First-principles data

NaHClBr (#8), (010) slab, film 8.8 angstroms in thickness by PBEsol+D3(BJ) → IP 6.7 eV
Na4Cd4P2BiSb (#6) by PET-OMat-S (machine-learned potential) → bulk modulus 35 GPa
Ba2Cu3Se2O2 (#139), (100) slab, film 6.0 angstroms in thickness by MACE-MPA-0 (machine-learned potential) → surface energy σ 0.5 J/m2
SrMg4 (I4/m), (101) surface, 12.8 Å film by r2SCAN → surface energy σ 0.8 J/m2
MgIn2As2 (#194) by HSE06 (remark: doubtful: it includes the strain energy of another functional's geometry) → E_f -0.4 eV per atom
Ga8P3As2Sb3 (P3m1), neutral Ga-on-Sb antisite (site 3 of 3), 48-atom cell, from the pure elements by r2SCAN (remark: doubtful) → defect formation energy 0.7 eV
PtNi2CuAl4 (#99) by MACE-MPA-0 (machine-learned potential) → Hill-averaged shear modulus GH 49.28 GPa, Young's modulus (Voigt–Reuss–Hill average) 134.7 GPa, C11 201.6 GPa, C12 148.8 GPa, C13 158.2 GPa, C33 183.2 GPa
BaRu2As2, (101) film, with a thickness of about 8 Å, orientation given in the ordered crystal's own axes by BLYP → vacuum work function 3.9 eV
RhNiP (P-62m), (10-10) surface, 10.2 Å film by PBEsol → vacuum work function 5.0 eV
NaSr3TaO6 (R-3c), neutral Na vacancy, 44-atom cell by vdW-DF2 → computed largest gap near EF 3.916 eV, computed highest occupied to lowest unoccupied eigenvalue gap 0.000 eV
CaCo4As2 (#136), (100) slab, film 14.4 angstroms in thickness by MACE-MPA-0 (machine-learned potential) → surface energy σ 1.3 J/m2
Ti2TaNbC4 (#47), neutral titanium vacancy, vs. pure elements, 32 atoms/cell by r²SCAN+SOC (remark: doubtful: it includes the strain energy of another functional's geometry) → defect formation energy 6.5 eV
NiAlS2 (#122) by PBEsol → net spin moment 0.2 μB/atom
Ca2MnWN4 (#31), neutral calcium-on-manganese antisite defect, 32-atom simulation cell by r²SCAN+rVV10 → net spin magnetic moment per cell 5 Bohr magnetons, largest on-site spin moment 4.054 Bohr magnetons
KZrSe2F (#11), (010) slab, film 5.7 angstroms in thickness by HISS → IP 5.5 eV
NaBiHf2O6 (#12), oxygen-site nitrogen (2-fold site), on 1 of 18 sublattice sites by HSE06 (remark: doubtful) → computed largest gap near EF 2.068 eV
LaZnAl (#62), (110) slab, film 7.9 angstroms in thickness by vdW-DF3-opt1 → computed band-gap energy 0.0 eV
Ag2CdSnTeS2Se (#8) by r2SCAN (remark: doubtful: the gap is so narrow that the bands may be inverted) → electron band mass 0.07 m0
stannite Cu2ZnSiTe4, tellurium-site bismuth, on 1 of 16 sublattice sites by r2SCAN → lattice parameter along the a axis 5.972 angstrom, c-axis length 11.98 angstrom, mean dopant-site bond length (CN = 4) 2.646 angstrom, change in cell volume per atom 0.287 %
NbRuRhAl (#99), (110) slab, film 6.3 angstroms in thickness by HSE06 → computed band-gap energy 0.0 eV
SrSi2-type BaSi2, silicon-site nitrogen, on 1 of 32 sublattice sites by r2SCAN → ΔE_sub 1.8 eV
Ta2Mo (C2/m), (100) surface, 16.0 Å film by HSE06 (remark: doubtful: it includes the strain energy of another functional's geometry) → surface energy σ 3.3 J/m2
SrCa3Cu4 (P3m1), Sc substituting for Ca (site 3 of 3), 1 in 12 by r2SCAN → ΔE_sub 0.4 eV
Pt5Ni (#65), (010) slab, film 17.4 angstroms in thickness by optB86b-vdW → DOS within ~0.2 eV of EF 1.640 states/eV per atom, spin polarization around the Fermi energy -28.00 %, largest on-site spin moment 0.720 Bohr magnetons